First-principles data

Within G0W0 with the Bethe-Salpeter equation (from r²SCAN), Fe4C13O12S4 (P-1) is found to have a calculated optical gap E_opt from G_0W_0 plus the Bethe-Salpeter equation of 2.56 eV, a lowest direct excitonic transition energy from G₀W₀ and the Bethe–Salpeter equation of 2.56 eV and a calculated binding energy of the exciton associated with the optical gap of 1.66 eV.
Cs2MgTe2 (#132) was studied in G0W0 with the Bethe-Salpeter equation (from r²SCAN), where its calculated optical gap E_opt from G_0W_0 plus the Bethe-Salpeter equation equals 3.59 eV, its lowest direct excitonic transition energy from G₀W₀ and the Bethe–Salpeter equation equals 3.59 eV and its calculated binding energy of the exciton associated with the optical gap equals 0.29 eV.
Within G0W0 with the Bethe-Salpeter equation (from r²SCAN), Br6H4Mg3Si4 (#164) (remark: estimated for the indirect exciton, with the direct one at 3.57 eV) is found to have a calculated optical gap E_opt from G_0W_0 plus the Bethe-Salpeter equation of 3.28 eV.
Within G0W0 with the Wannier-Mott model (from r²SCAN), Ge2O32RhSn12Ta (#69) (remark: with the binding by the Wannier-Mott model) is found to have a calculated optical gap E_opt from G_0W_0 plus the Bethe-Salpeter equation of 1.81 eV.